[DFT (r2SCAN)] LiLaF4 in I41/a: pressure dependence of the mean index of refraction d⟨n⟩/dP = 3.69 10⁻³ per GPa, maximum stress-optic constant C = 8.03 per TPa, maximum acousto-optic figure of merit M_2 for longitudinal waves = 1.21 10⁻¹⁵ s³/kg, largest Brillouin scattering figure of merit n⁷p²/ρv = 35.7 10⁻⁹ m² s/kg
[r2SCAN+rVV10] K2BaSnTe4 in I-42m, tetragonal: pressure dependence of the mean index of refraction d⟨n⟩/dP = 65.83 10⁻³ per GPa, maximum acousto-optic figure of merit M_2 for longitudinal waves = 175.3 10⁻¹⁵ s³/kg, largest Brillouin scattering figure of merit n⁷p²/ρv = 1755.2 10⁻⁹ m² s/kg
[DFT (r2SCAN)] HgAl2S4 in Fd-3m: pressure dependence of the mean index of refraction d⟨n⟩/dP = -4.74 10⁻³ per GPa, maximum stress-optic constant C = 32.51 per TPa, maximum acousto-optic figure of merit M_2 for longitudinal waves = 9.85 10⁻¹⁵ s³/kg, largest Brillouin scattering figure of merit n⁷p²/ρv = 15.7 10⁻⁹ m² s/kg
[r2SCAN+rVV10] CaIn4I6 in P4/mnc, tetragonal: pressure dependence of the mean index of refraction d⟨n⟩/dP = 142.24 10⁻³ per GPa, maximum stress-optic constant C = 93.9 per TPa, maximum acousto-optic figure of merit M_2 for longitudinal waves = 896.67 10⁻¹⁵ s³/kg, largest Brillouin scattering figure of merit n⁷p²/ρv = 5326.1 10⁻⁹ m² s/kg
[r2SCAN+rVV10] chalcopyrite silver aluminium selenide: pressure dependence of the mean index of refraction d⟨n⟩/dP = 3.48 10⁻³ per GPa, maximum stress-optic constant C = 43.91 per TPa, maximum acousto-optic figure of merit M_2 for longitudinal waves = 5.41 10⁻¹⁵ s³/kg, largest Brillouin scattering figure of merit n⁷p²/ρv = 253 10⁻⁹ m² s/kg
[r2SCAN+rVV10] Cs2AgCuO2 in C2/m, monoclinic: pressure dependence of the mean index of refraction d⟨n⟩/dP = 40.10 10⁻³ per GPa, maximum stress-optic constant C = 51.8 per TPa, maximum acousto-optic figure of merit M_2 for longitudinal waves = 188.28 10⁻¹⁵ s³/kg, largest Brillouin scattering figure of merit n⁷p²/ρv = 956.6 10⁻⁹ m² s/kg
[r2SCAN+rVV10] TeO2 (tellurium dioxide) in Fdd2, orthorhombic: pressure dependence of the mean index of refraction d⟨n⟩/dP = 19.28 10⁻³ per GPa, maximum acousto-optic figure of merit M_2 for longitudinal waves = 27.5 10⁻¹⁵ s³/kg, largest Brillouin scattering figure of merit n⁷p²/ρv = 360.5 10⁻⁹ m² s/kg
[r2SCAN+rVV10] K3InP2 in Ibam: pressure dependence of the mean index of refraction d⟨n⟩/dP = -16.75 10⁻³ per GPa, maximum stress-optic constant C = 30.57 per TPa, maximum acousto-optic figure of merit M_2 for longitudinal waves = 26.4 10⁻¹⁵ s³/kg, largest Brillouin scattering figure of merit n⁷p²/ρv = 98.6 10⁻⁹ m² s/kg
[DFT (PBEsol)] SrPtH4 in Immm, orthorhombic: pressure dependence of the mean index of refraction d⟨n⟩/dP = 25.31 10⁻³ per GPa, maximum stress-optic constant C = 43.25 per TPa, maximum acousto-optic figure of merit M_2 for longitudinal waves = 112.92 10⁻¹⁵ s³/kg
[r2SCAN+rVV10] Tl3VSe4 in I-43m, cubic: pressure dependence of the mean index of refraction d⟨n⟩/dP = 79.08 10⁻³ per GPa, maximum stress-optic constant C = 50.7 per TPa, maximum acousto-optic figure of merit M_2 for longitudinal waves = 362.7 10⁻¹⁵ s³/kg, largest Brillouin scattering figure of merit n⁷p²/ρv = 3935.4 10⁻⁹ m² s/kg
[r2SCAN+rVV10] RbBaScH6 in P-6: pressure dependence of the mean index of refraction d⟨n⟩/dP = 8.09 10⁻³ per GPa, maximum stress-optic constant C = 15.5 per TPa, maximum acousto-optic figure of merit M_2 for longitudinal waves = 3.82 10⁻¹⁵ s³/kg, largest Brillouin scattering figure of merit n⁷p²/ρv = 153 10⁻⁹ m² s/kg
[r2SCAN+rVV10] inverse perovskite LiSrH3 in Pm-3m: pressure dependence of the mean index of refraction d⟨n⟩/dP = 6.86 10⁻³ per GPa, maximum stress-optic constant C = 10.62 per TPa, maximum acousto-optic figure of merit M_2 for longitudinal waves = 2.67 10⁻¹⁵ s³/kg, largest Brillouin scattering figure of merit n⁷p²/ρv = 209 10⁻⁹ m² s/kg
[DFT (r2SCAN)] Rb2TlI3 in P-3m1, trigonal: pressure dependence of the mean index of refraction d⟨n⟩/dP = 48.87 10⁻³ per GPa, maximum stress-optic constant C = 72.22 per TPa, maximum acousto-optic figure of merit M_2 for longitudinal waves = 90.5 10⁻¹⁵ s³/kg
[r2SCAN+rVV10] TlInCl2 in P2_1/m, monoclinic: pressure dependence of the mean index of refraction d⟨n⟩/dP = 74.85 10⁻³ per GPa, maximum stress-optic constant C = 61.06 per TPa, maximum acousto-optic figure of merit M_2 for longitudinal waves = 350.1 10⁻¹⁵ s³/kg, largest Brillouin scattering figure of merit n⁷p²/ρv = 4095.2 10⁻⁹ m² s/kg
[r2SCAN+rVV10] Zn3P2F2 in P2, monoclinic: pressure dependence of the mean index of refraction d⟨n⟩/dP = 18.64 10⁻³ per GPa, maximum stress-optic constant C = 45.3 per TPa, maximum acousto-optic figure of merit M_2 for longitudinal waves = 165.97 10⁻¹⁵ s³/kg, largest Brillouin scattering figure of merit n⁷p²/ρv = 848.7 10⁻⁹ m² s/kg
[r2SCAN+rVV10] CsIBr2 (cesium dibromoiodide) in R-3m, rhombohedral: pressure dependence of the mean index of refraction d⟨n⟩/dP = 62.31 10⁻³ per GPa, maximum stress-optic constant C = 57.38 per TPa, maximum acousto-optic figure of merit M_2 for longitudinal waves = 143.35 10⁻¹⁵ s³/kg, largest Brillouin scattering figure of merit n⁷p²/ρv = 1362 10⁻⁹ m² s/kg
[r2SCAN+rVV10] PbMgGeO4 in Pnma, orthorhombic: pressure dependence of the mean index of refraction d⟨n⟩/dP = 8.84 10⁻³ per GPa, maximum stress-optic constant C = 20.95 per TPa, maximum acousto-optic figure of merit M_2 for longitudinal waves = 13.8 10⁻¹⁵ s³/kg, largest Brillouin scattering figure of merit n⁷p²/ρv = 352.8 10⁻⁹ m² s/kg
[r2SCAN+rVV10] ZrOS (zirconium oxysulfide) in Pnma, orthorhombic: pressure dependence of the mean index of refraction d⟨n⟩/dP = 3.82 10⁻³ per GPa, maximum stress-optic constant C = 14.46 per TPa, maximum acousto-optic figure of merit M_2 for longitudinal waves = 5.44 10⁻¹⁵ s³/kg, largest Brillouin scattering figure of merit n⁷p²/ρv = 323 10⁻⁹ m² s/kg
[DFT (r2SCAN)] CaHgOBr2 in P2_1/m, monoclinic: pressure dependence of the mean index of refraction d⟨n⟩/dP = 27.24 10⁻³ per GPa, maximum stress-optic constant C = 38.53 per TPa, maximum acousto-optic figure of merit M_2 for longitudinal waves = 47.44 10⁻¹⁵ s³/kg, largest Brillouin scattering figure of merit n⁷p²/ρv = 945 10⁻⁹ m² s/kg